Relaxed structures from a DFT study of an O dangling bond (backed by two Hf) near the interface of amorphous HfO2 on monolayer MoS2

They can include metastable forms and reference structures, such as a clean host or a free molecule. Learned potentials proposed many of the starting structures, and made any amorphous part.

A reaction's end (H10Hf46Mo16O96S32), relaxed in r2SCAN+rVV10:
200
Lattice="12.6898 0 0 0 10.9897 0 0 0 19.6023" pbc="T T T"
S 7.686 1.382 1.525
S 6.094 4.125 1.543
S 9.302 4.112 1.535
S 1.373 6.873 1.549
S 7.686 6.874 1.514
S 10.888 6.862 1.508
S 9.295 9.649 1.537
S 12.48 9.631 1.529
S 1.362 1.407 1.589
S 4.509 1.388 1.565
S 10.892 1.391 1.563
S 2.934 4.126 1.596
S 12.484 4.119 1.559
S 4.504 6.893 1.58
S 2.966 9.635 1.568
S 6.098 9.633 1.551
Mo 2.937 0.47 3.136
Mo 6.111 0.468 3.107
Mo 9.278 0.479 3.09
Mo 12.465 0.456 3.115
Mo 4.532 3.215 3.131
Mo 7.698 3.216 3.081
Mo 10.883 3.224 3.116
Mo 2.945 5.964 3.135
Mo 6.115 5.963 3.094
Mo 9.283 5.962 3.064
Mo 12.468 5.962 3.095
Mo 1.368 8.705 3.097
Mo 4.537 8.717 3.13
Mo 7.692 8.706 3.075
Mo 10.892 8.699 3.06
Mo 1.356 3.216 3.158
S 9.277 4.147 4.644
S 7.71 6.882 4.631
S 10.855 6.875 4.616
S 9.295 9.598 4.592
S 12.466 9.593 4.632
S 1.332 1.362 4.689
S 4.535 1.379 4.686
S 7.694 1.394 4.653
S 10.85 1.377 4.662
S 2.963 4.136 4.708
S 6.136 4.14 4.656
S 12.45 4.158 4.682
S 1.355 6.882 4.672
S 4.552 6.878 4.676
S 2.939 9.616 4.683
S 6.137 9.626 4.674
H 9.044 10.114 6.685
H 11.256 7.425 7.013
O 2.504 2.022 7.203
H 9.046 3.403 7.15
O 12.09 2.574 7.324
O 11.923 10.661 7.273
H 6.32 5.427 7.422
O 12.147 7.504 7.374
O 9.173 10.793 7.357
O 6.723 6.306 7.545
Hf 10.752 1.194 7.551
O 1.606 4.758 7.593
O 3.653 6.628 7.589
O 5.349 3.876 7.764
O 4.328 9.786 7.814
O 8.971 2.812 7.92
O 1.926 9.765 7.962
O 5.187 1.086 8.243
Hf 3.615 4.736 8.233
Hf 3.116 0.505 8.304
Hf 1.068 2.845 8.327
O 11.044 4.976 8.346
Hf 12.68 9.279 8.408
O 7.584 8.977 8.474
Hf 6.604 2.588 8.645
Hf 0.125 5.815 8.559
Hf 3.281 8.206 8.637
Hf 5.998 10.211 8.839
O 1.32 7.498 9.055
O 7.519 0.679 9.24
O 1.054 1.102 9.281
Hf 7.217 7.046 9.257
O 10.496 0.713 9.447
O 9.131 6.426 9.42
O 10.724 8.843 9.406
Hf 9.123 10.058 9.405
O 3.013 3.191 9.539
O 7.485 4.405 9.547
Hf 9.621 4.396 9.604
O 5.307 8.072 9.57
O 0.649 4.252 9.914
O 3.691 5.575 10.111
O 3.178 0.173 10.305
O 12.202 6.536 10.432
O 0.466 9.686 10.357
O 5.965 2.541 10.511
O 11.152 3.188 10.56
O 3.074 8.279 10.774
O 8.462 8.536 10.846
O 5.804 10.587 10.767
Hf 10.233 7.346 10.94
O 8.582 2.663 11.006
O 6.521 6.232 11.088
Hf 1.172 0.505 11.176
Hf 0.903 7.909 11.178
Hf 10.331 1.573 11.318
Hf 4.627 6.939 11.318
O 8.902 10.937 11.307
Hf 7.128 1.067 11.412
Hf 2.912 4.011 11.385
O 10.272 5.328 11.379
Hf 6.854 4.172 11.538
Hf 12.215 4.673 11.621
Hf 4.049 10.178 11.838
O 1.528 5.487 11.942
O 1.784 2.306 12.052
O 11.672 8.264 12.117
O 12.062 0.758 12.203
O 4.877 4.322 12.219
O 5.26 8.606 12.433
O 2.095 10.261 12.487
Hf 8.287 9.289 12.76
O 6.869 2.443 13.032
O 8.199 4.699 13.029
O 9.334 7.393 12.983
O 1.536 7.899 13.039
O 4.566 0.606 13.053
O 3.802 6.572 13.2
O 7.169 10.887 13.166
O 9.824 1.706 13.3
O 12.325 3.579 13.345
O 9.982 9.836 13.528
O 2.796 4.022 13.619
O 12.22 6.157 13.642
Hf 1.815 6.082 13.984
Hf 11.197 0.362 14.137
Hf 1.352 2.596 14.101
Hf 11.109 7.955 14.052
O 6.044 5.969 14.21
Hf 8.555 3.044 14.263
Hf 5.127 7.824 14.324
O 7.229 8.291 14.322
Hf 5.934 0.878 14.43
Hf 4.647 4.507 14.405
Hf 8.082 6.316 14.4
Hf 1.663 9.467 14.385
O 12.301 9.613 14.535
O 1.779 0.565 14.664
O 3.617 9.13 14.825
O 4.838 2.527 15.101
O 10.02 6.182 15.139
Hf 11.591 4.792 15.154
O 12.492 1.754 15.322
O 0.953 4.547 15.29
O 1.408 7.534 15.379
O 7.565 1.797 15.531
O 10.216 3.281 15.453
O 7.847 4.543 15.523
O 3.374 5.711 15.499
O 5.803 10.247 15.627
O 10.206 0.553 15.829
O 10.03 8.719 15.875
O 2.339 2.624 16.086
O 12.015 6.562 16.401
O 5.195 7.707 16.351
O 7.865 6.979 16.499
O 5.298 4.502 16.584
O 1.665 9.685 16.608
Hf 1.342 0.719 16.706
Hf 7.015 8.96 16.807
Hf 3.962 9.491 16.884
Hf 11.301 2.115 17.014
Hf 4.217 2.529 17.028
O 11.876 4.111 17.144
Hf 10.187 7.095 17.102
Hf 0.851 7.746 17.24
O 3.418 0.564 17.256
Hf 1.265 4.021 17.262
Hf 7.186 5.1 17.317
Hf 10.327 10.146 17.324
O 8.159 10.559 17.258
O 12.103 0.139 17.411
Hf 3.824 6.04 17.421
Hf 7.916 1.593 17.476
O 3.052 7.936 17.831
O 5.836 1.405 17.923
O 1.645 5.94 17.851
O 11.643 8.468 17.944
O 0.605 2.238 17.974
O 3.28 4.011 18.048
H 5.604 0.466 18.109
O 5.621 9.501 18.1
O 9.802 1.467 18.2
O 7.603 3.417 18.184
O 9.197 5.578 18.167
O 9.005 8.491 18.27
O 5.675 6.109 18.522
H 9.587 4.817 18.613
H 1.034 10.709 18.927
H 5.824 6.923 19.02
H 1.781 10.727 19.006
H 8.968 8.413 19.229

A reaction's end (H10Hf46Mo16O96S32), relaxed in r2SCAN+rVV10:
200
Lattice="12.6898 0 0 0 10.9897 0 0 0 19.6023" pbc="T T T"
S 9.371 3.875 1.549
S 10.972 6.622 1.543
S 1.457 1.125 1.608
S 4.593 1.131 1.635
S 7.75 1.124 1.571
S 10.965 1.128 1.575
S 3.031 3.876 1.648
S 6.167 3.882 1.604
S 12.578 3.875 1.571
S 1.474 6.623 1.609
S 7.75 6.632 1.586
S 3.04 9.382 1.646
S 9.365 9.377 1.601
S 12.578 9.371 1.569
S 4.585 6.605 1.704
S 6.183 9.375 1.652
Mo 9.356 0.228 3.124
Mo 12.544 0.205 3.139
Mo 7.783 2.964 3.117
Mo 10.965 2.978 3.112
Mo 9.369 5.715 3.099
Mo 12.551 5.711 3.126
Mo 10.98 8.449 3.109
Mo 3.017 0.215 3.201
Mo 6.19 0.218 3.181
Mo 1.438 2.954 3.177
Mo 4.613 2.959 3.198
Mo 3.017 5.697 3.219
Mo 6.207 5.7 3.187
Mo 7.779 8.449 3.164
Mo 1.446 8.452 3.166
Mo 4.613 8.454 3.219
S 1.396 1.114 4.724
S 7.789 1.154 4.696
S 10.932 1.153 4.665
S 6.234 3.863 4.724
S 9.377 3.893 4.661
S 12.528 3.898 4.686
S 1.412 6.626 4.735
S 7.818 6.617 4.705
S 10.944 6.617 4.653
S 9.395 9.36 4.658
S 12.539 9.363 4.682
S 4.609 1.127 4.755
S 3.022 3.865 4.764
S 4.63 6.607 4.766
S 3.008 9.362 4.756
S 6.218 9.375 4.758
H 9.02 10.129 6.676
H 11.168 7.499 7.046
H 8.986 3.457 7.127
O 2.434 2.102 7.203
O 12.017 2.636 7.333
O 11.881 10.723 7.255
O 9.124 10.831 7.33
H 6.236 5.512 7.409
O 12.072 7.578 7.376
Hf 10.692 1.243 7.524
O 6.635 6.393 7.528
O 1.543 4.827 7.582
O 3.58 6.707 7.586
O 5.277 3.963 7.752
O 4.268 9.866 7.795
O 8.898 2.88 7.906
O 1.869 9.846 7.953
O 5.126 1.169 8.225
Hf 3.546 4.815 8.234
Hf 3.057 0.584 8.292
Hf 0.997 2.921 8.329
O 10.984 5.048 8.327
Hf 12.624 9.352 8.405
Hf 0.061 5.89 8.547
O 7.52 9.047 8.453
Hf 6.544 2.673 8.617
Hf 3.221 8.291 8.628
Hf 5.941 10.289 8.814
O 1.26 7.577 9.042
O 7.459 0.755 9.207
Hf 7.153 7.118 9.24
O 0.997 1.179 9.278
O 10.436 0.778 9.421
O 9.071 6.507 9.391
O 10.663 8.92 9.392
Hf 9.056 10.129 9.384
O 2.946 3.279 9.543
O 7.419 4.5 9.521
Hf 9.556 4.472 9.584
O 5.247 8.157 9.56
O 0.582 4.337 9.906
O 3.635 5.66 10.11
O 3.126 0.252 10.29
O 12.135 6.618 10.414
O 0.41 9.769 10.352
O 5.902 2.627 10.48
O 11.091 3.273 10.546
O 5.753 10.655 10.744
O 3.016 8.363 10.764
O 8.396 8.619 10.823
Hf 10.165 7.428 10.917
O 8.523 2.744 10.96
O 6.462 6.317 11.076
Hf 1.123 0.597 11.174
Hf 0.837 7.987 11.162
O 8.834 0.028 11.281
Hf 10.271 1.652 11.284
Hf 4.572 7.028 11.305
Hf 7.062 1.154 11.381
Hf 2.854 4.102 11.39
O 10.204 5.412 11.36
Hf 6.789 4.254 11.515
Hf 12.147 4.759 11.613
Hf 3.998 10.263 11.82
O 1.458 5.576 11.933
O 1.736 2.399 12.054
O 11.597 8.341 12.1
O 12.005 0.848 12.172
O 4.819 4.404 12.218
O 5.218 8.689 12.455
O 2.046 10.344 12.474
Hf 8.223 9.399 12.73
O 4.502 0.726 12.988
O 6.814 2.541 12.986
O 8.139 4.788 12.995
O 9.243 7.489 12.962
O 1.46 7.992 13.021
O 7.104 10.988 13.139
O 3.723 6.671 13.164
O 9.77 1.799 13.262
O 12.268 3.677 13.341
O 9.918 9.937 13.489
O 2.73 4.14 13.63
O 12.151 6.25 13.636
Hf 1.739 6.18 13.974
Hf 11.02 8.043 14.032
Hf 11.143 0.464 14.109
Hf 1.288 2.702 14.108
Hf 8.502 3.129 14.235
O 5.982 6.086 14.183
Hf 5.023 7.902 14.323
Hf 5.854 1 14.39
Hf 4.589 4.602 14.403
Hf 8.024 6.391 14.366
O 7.178 8.427 14.376
Hf 1.554 9.562 14.357
O 12.21 9.698 14.521
O 1.673 0.651 14.631
O 3.501 9.183 14.804
O 4.743 2.621 15.071
O 9.961 6.278 15.114
Hf 11.526 4.883 15.16
O 12.415 1.87 15.323
O 0.893 4.665 15.299
O 10.145 3.375 15.436
O 1.294 7.638 15.356
O 7.485 1.904 15.479
O 7.782 4.635 15.474
O 3.363 5.898 15.473
O 5.668 10.353 15.523
O 10.153 0.658 15.781
O 9.903 8.816 15.841
O 2.237 2.709 16.072
O 11.941 6.636 16.42
O 5.212 7.915 16.381
O 5.254 4.607 16.544
O 7.819 7.043 16.458
Hf 7.051 9.024 16.55
O 1.592 9.791 16.607
Hf 1.247 0.832 16.681
Hf 3.843 9.623 16.796
Hf 11.196 2.191 17.016
Hf 4.204 2.579 17.038
O 11.799 4.181 17.143
Hf 10.123 7.224 17.089
O 8.064 10.653 17.065
O 3.314 0.645 17.237
Hf 0.78 7.832 17.224
Hf 1.193 4.089 17.267
Hf 7.174 5.172 17.296
Hf 10.232 10.29 17.313
O 12.042 0.229 17.377
Hf 7.74 1.669 17.441
Hf 3.763 6.084 17.422
O 2.986 8.018 17.72
O 5.782 1.647 17.838
O 1.586 6.024 17.839
O 11.554 8.578 17.913
O 0.525 2.314 17.989
O 3.22 4.099 18.024
O 5.616 9.802 18.012
O 7.796 3.537 18.111
O 9.716 1.376 18.172
O 9.134 5.761 18.211
O 8.894 8.645 18.217
H 5.742 10.757 18.194
O 5.635 6.088 18.506
H 9.515 4.979 18.628
H 5.792 6.771 19.167
H 8.816 8.543 19.172
H 4.958 8.539 19.327
H 4.382 8.099 19.492

A reaction's end (H10Hf46Mo16O96S32), relaxed in r2SCAN+rVV10:
200
Lattice="12.6898 0 0 0 10.9897 0 0 0 19.6023" pbc="T T T"
S 7.705 1.398 1.53
S 6.118 4.14 1.548
S 9.323 4.127 1.54
S 7.708 6.89 1.52
S 10.909 6.875 1.509
S 12.5 9.645 1.529
S 9.316 9.664 1.533
S 1.386 1.419 1.589
S 4.531 1.404 1.572
S 10.912 1.407 1.562
S 2.957 4.141 1.599
S 12.505 4.133 1.561
S 1.395 6.887 1.55
S 4.528 6.909 1.584
S 2.989 9.651 1.572
S 6.12 9.653 1.57
Mo 2.96 0.486 3.142
Mo 6.132 0.489 3.118
Mo 9.299 0.492 3.089
Mo 12.486 0.471 3.114
Mo 4.553 3.23 3.136
Mo 7.721 3.232 3.087
Mo 10.905 3.239 3.119
Mo 2.967 5.979 3.138
Mo 6.137 5.979 3.099
Mo 9.305 5.977 3.068
Mo 12.489 5.976 3.098
Mo 1.389 8.72 3.098
Mo 4.556 8.731 3.138
Mo 7.719 8.721 3.08
Mo 10.913 8.714 3.06
Mo 1.378 3.23 3.159
S 9.3 4.162 4.649
S 7.734 6.898 4.637
S 10.877 6.891 4.616
S 9.321 9.613 4.593
S 12.487 9.608 4.632
S 1.352 1.377 4.69
S 4.554 1.398 4.694
S 7.72 1.41 4.659
S 10.871 1.389 4.661
S 2.982 4.151 4.711
S 6.157 4.156 4.661
S 12.472 4.171 4.684
S 1.375 6.897 4.674
S 4.571 6.891 4.683
S 2.957 9.631 4.687
S 6.16 9.641 4.68
H 9.04 10.099 6.688
H 11.243 7.423 7.012
O 2.514 2.03 7.221
H 9.04 3.389 7.151
O 12.081 2.561 7.33
O 11.909 10.652 7.265
H 6.308 5.405 7.422
O 12.136 7.5 7.371
O 9.161 10.782 7.357
O 6.721 6.28 7.538
Hf 10.738 1.185 7.552
O 1.602 4.748 7.6
O 3.652 6.603 7.617
O 5.341 3.855 7.776
O 4.32 9.778 7.809
O 8.967 2.792 7.916
O 1.916 9.764 7.954
Hf 3.114 0.501 8.312
O 5.184 1.071 8.251
Hf 1.056 2.838 8.338
Hf 3.607 4.708 8.256
O 11.025 4.97 8.331
Hf 12.67 9.275 8.402
O 7.581 8.956 8.468
Hf 0.111 5.803 8.556
Hf 3.265 8.204 8.623
Hf 6.605 2.57 8.65
Hf 5.993 10.19 8.837
O 1.308 7.494 9.047
O 7.512 0.656 9.244
Hf 7.217 7.022 9.249
O 1.054 1.09 9.285
O 10.486 0.695 9.447
O 9.128 6.414 9.414
O 10.718 8.829 9.405
Hf 9.113 10.042 9.404
O 7.489 4.384 9.548
O 2.99 3.178 9.571
Hf 9.621 4.382 9.602
O 5.311 8.066 9.559
O 0.596 4.239 9.89
O 3.72 5.531 10.141
O 3.182 0.161 10.313
O 12.205 6.527 10.436
O 0.454 9.686 10.353
O 5.961 2.52 10.514
O 11.135 3.171 10.572
O 3.072 8.272 10.752
O 8.455 8.519 10.843
O 5.803 10.552 10.771
Hf 10.228 7.333 10.934
O 8.57 2.634 11.007
O 6.517 6.205 11.084
Hf 1.178 0.503 11.183
Hf 0.892 7.915 11.166
Hf 10.324 1.551 11.321
Hf 4.634 6.95 11.285
O 8.889 10.913 11.312
Hf 7.115 1.044 11.421
Hf 2.959 3.976 11.432
O 10.271 5.32 11.373
Hf 6.864 4.143 11.547
Hf 12.216 4.655 11.627
O 1.531 5.412 11.949
Hf 4.052 10.168 11.851
O 1.804 2.285 12.079
O 11.658 8.246 12.121
O 12.063 0.742 12.197
O 4.902 4.236 12.268
O 5.262 8.581 12.47
O 2.088 10.228 12.477
Hf 8.281 9.28 12.756
O 4.561 0.608 13.041
O 6.876 2.418 13.036
O 8.219 4.662 13.027
O 9.302 7.375 12.982
O 1.532 7.866 13.02
O 3.782 6.532 13.127
O 7.155 10.862 13.178
O 9.828 1.678 13.3
O 12.329 3.561 13.358
O 9.977 9.814 13.517
O 12.218 6.133 13.631
O 2.808 4.006 13.671
Hf 1.817 6.054 13.975
Hf 11.206 0.339 14.137
Hf 1.348 2.576 14.131
Hf 11.085 7.923 14.053
O 6.052 5.936 14.182
Hf 8.559 3.003 14.279
Hf 5.059 7.732 14.318
Hf 5.922 0.876 14.443
Hf 4.668 4.452 14.43
Hf 8.085 6.271 14.387
O 7.216 8.302 14.386
Hf 1.63 9.438 14.369
O 12.279 9.568 14.546
O 1.733 0.531 14.654
O 3.595 9.09 14.803
O 4.815 2.494 15.125
O 10.024 6.156 15.127
Hf 11.596 4.768 15.156
O 12.469 1.746 15.339
O 0.966 4.55 15.312
O 1.407 7.512 15.361
O 7.547 1.779 15.538
O 10.214 3.261 15.455
O 7.84 4.517 15.509
O 3.468 5.81 15.463
O 5.743 10.288 15.661
O 10.196 0.527 15.803
O 9.939 8.702 15.875
O 2.289 2.579 16.104
O 5.274 7.785 16.347
O 12.019 6.558 16.377
O 7.88 6.919 16.471
O 5.318 4.492 16.597
Hf 7.116 8.882 16.579
O 1.679 9.659 16.587
Hf 1.311 0.704 16.711
Hf 3.933 9.501 16.815
Hf 11.247 2.085 17.024
Hf 4.265 2.457 17.088
O 11.857 4.089 17.148
Hf 10.203 7.102 17.1
Hf 0.857 7.723 17.223
O 8.1 10.519 17.171
O 3.39 0.515 17.261
Hf 1.251 3.976 17.282
Hf 7.228 5.062 17.325
Hf 10.278 10.177 17.348
O 12.089 0.111 17.384
Hf 3.832 5.984 17.434
Hf 7.771 1.547 17.506
O 1.651 5.92 17.834
O 3.093 7.914 17.785
O 5.826 1.569 17.922
O 11.643 8.457 17.923
O 0.56 2.207 17.999
O 3.273 3.994 18.043
O 7.857 3.431 18.145
O 5.682 9.409 18.133
O 9.775 1.269 18.189
O 9.204 5.651 18.222
O 8.986 8.495 18.251
O 5.696 6.095 18.509
H 5.879 10.268 18.535
H 9.58 4.861 18.627
H 1.011 10.678 18.925
H 5.856 6.911 18.998
H 1.759 10.688 18.995
H 8.861 8.321 19.189

A reaction's end (H10Hf46Mo16O96S32), relaxed in r2SCAN+rVV10:
200
Lattice="12.6898 0 0 0 10.9897 0 0 0 19.6023" pbc="T T T"
S 9.364 3.722 1.528
S 10.963 6.474 1.544
S 1.443 0.952 1.592
S 4.581 0.956 1.611
S 7.745 0.954 1.551
S 10.956 0.96 1.566
S 3.018 3.713 1.611
S 6.156 3.721 1.565
S 12.565 3.719 1.55
S 1.451 6.472 1.599
S 4.573 6.474 1.643
S 7.749 6.476 1.568
S 6.163 9.19 1.63
S 9.358 9.211 1.612
S 12.565 9.206 1.581
S 3.026 9.173 1.673
Mo 12.535 0.046 3.138
Mo 9.345 0.068 3.121
Mo 1.431 2.791 3.149
Mo 7.769 2.805 3.086
Mo 10.955 2.819 3.092
Mo 6.189 5.54 3.142
Mo 12.54 5.549 3.116
Mo 9.359 5.555 3.088
Mo 10.967 8.29 3.123
Mo 3.007 0.041 3.183
Mo 6.178 0.048 3.156
Mo 4.601 2.796 3.161
Mo 3.01 5.54 3.177
Mo 1.427 8.282 3.181
Mo 4.605 8.281 3.22
Mo 7.765 8.285 3.158
S 9.361 3.727 4.638
S 1.398 0.96 4.71
S 4.6 0.967 4.727
S 7.767 0.999 4.672
S 10.923 1.006 4.658
S 3.016 3.708 4.723
S 6.217 3.703 4.685
S 12.525 3.732 4.663
S 1.409 6.447 4.724
S 4.62 6.425 4.737
S 7.795 6.444 4.683
S 10.935 6.449 4.658
S 6.207 9.214 4.748
S 9.373 9.205 4.67
S 12.525 9.214 4.695
S 3.003 9.197 4.762
H 9.021 10.137 6.685
H 8.996 3.479 7.133
H 11.182 7.505 7.074
O 2.419 2.091 7.185
O 12.033 2.655 7.346
O 11.922 10.742 7.273
O 9.155 10.842 7.33
H 6.267 5.555 7.407
O 12.089 7.587 7.393
Hf 10.72 1.251 7.524
O 6.646 6.442 7.535
O 1.563 4.848 7.584
O 3.592 6.756 7.551
O 5.306 4.003 7.739
O 4.29 9.893 7.811
O 8.906 2.914 7.919
O 1.893 9.862 7.974
O 5.141 1.205 8.232
Hf 3.575 4.867 8.209
Hf 3.071 0.601 8.299
Hf 1.025 2.941 8.323
O 11.027 5.06 8.357
Hf 12.649 9.366 8.428
O 7.532 9.092 8.462
Hf 6.559 2.71 8.624
Hf 0.093 5.917 8.56
Hf 3.25 8.309 8.646
Hf 5.955 10.332 8.833
O 1.286 7.597 9.057
O 7.478 0.796 9.213
Hf 7.172 7.164 9.246
O 1.025 1.213 9.295
O 10.451 0.817 9.426
O 9.092 6.542 9.39
O 10.678 8.96 9.401
Hf 9.071 10.17 9.395
O 2.987 3.317 9.509
O 7.431 4.54 9.529
Hf 9.569 4.505 9.597
O 5.261 8.184 9.577
O 0.668 4.369 9.96
O 3.622 5.73 10.069
O 3.151 0.277 10.297
O 12.138 6.654 10.411
O 0.438 9.791 10.369
O 5.92 2.669 10.49
O 11.123 3.318 10.556
O 3.036 8.386 10.796
O 8.413 8.665 10.83
O 5.782 10.701 10.766
Hf 10.178 7.471 10.924
O 8.548 2.79 10.965
O 6.496 6.365 11.08
Hf 1.143 0.624 11.188
Hf 0.863 7.998 11.184
O 8.85 0.075 11.293
Hf 10.294 1.696 11.293
Hf 2.789 4.169 11.332
Hf 4.591 7.027 11.329
Hf 7.083 1.205 11.4
O 10.209 5.451 11.372
Hf 6.794 4.305 11.519
Hf 12.152 4.814 11.624
Hf 4.021 10.282 11.824
O 1.457 5.695 11.927
O 1.743 2.448 12.042
O 11.612 8.376 12.106
O 12.023 0.887 12.18
O 4.804 4.53 12.168
O 5.249 8.714 12.446
O 2.079 10.393 12.492
Hf 8.24 9.45 12.742
O 4.52 0.726 13.026
O 6.816 2.596 12.992
O 8.148 4.833 13.004
O 9.256 7.542 12.969
O 1.461 8.063 13.05
O 7.129 0.057 13.171
O 3.727 6.736 13.198
O 9.789 1.851 13.27
O 12.28 3.737 13.343
O 9.942 9.985 13.493
O 2.724 4.213 13.59
O 12.164 6.307 13.64
Hf 1.748 6.246 13.989
Hf 11.039 8.1 14.042
Hf 11.165 0.513 14.121
Hf 1.3 2.768 14.1
Hf 8.512 3.178 14.249
O 5.997 6.137 14.173
Hf 5.043 7.961 14.328
Hf 5.863 1.046 14.418
Hf 4.584 4.677 14.373
Hf 8.038 6.442 14.368
O 7.193 8.484 14.383
Hf 1.592 9.624 14.379
O 12.235 9.746 14.545
O 1.669 0.718 14.616
O 3.544 9.267 14.831
O 4.777 2.715 15.04
O 9.977 6.34 15.117
Hf 11.536 4.947 15.163
O 12.426 1.937 15.322
O 0.899 4.738 15.295
O 10.162 3.434 15.438
O 1.354 7.706 15.383
O 7.497 1.959 15.502
O 7.803 4.692 15.488
O 3.366 5.926 15.489
O 5.711 10.442 15.629
O 10.16 0.711 15.786
O 9.892 8.886 15.857
O 2.25 2.803 16.047
O 11.963 6.73 16.393
O 5.241 7.969 16.358
O 7.844 7.092 16.457
O 5.279 4.679 16.571
Hf 7.094 9.064 16.579
O 1.64 9.864 16.643
Hf 1.272 0.91 16.66
Hf 3.898 9.689 16.84
Hf 11.21 2.258 17.018
Hf 4.239 2.683 17.017
O 3.374 0.758 17.089
O 11.815 4.255 17.147
Hf 10.144 7.287 17.091
O 8.067 10.715 17.142
Hf 0.804 7.904 17.238
Hf 1.213 4.165 17.261
Hf 7.19 5.238 17.306
Hf 10.245 10.36 17.326
O 12.061 0.298 17.373
Hf 3.79 6.152 17.435
Hf 7.729 1.733 17.468
O 1.588 6.099 17.843
O 3.051 8.067 17.771
O 5.778 1.762 17.868
O 11.569 8.643 17.921
O 0.558 2.382 17.978
O 3.23 4.176 18.033
O 7.813 3.607 18.131
O 5.668 9.614 18.131
O 9.734 1.456 18.175
O 9.168 5.818 18.209
O 8.906 8.686 18.218
O 5.673 6.269 18.496
H 5.866 10.473 18.533
H 9.548 5.027 18.61
H 3.234 10.762 18.886
H 5.839 7.085 18.985
H 8.818 8.59 19.174
H 3.151 10.062 19.15
